Computed values

According to PBEsol, BaZnBiF (P4/nmm, no. 129) has a cell volume per atom of 24.2 Å³/atom.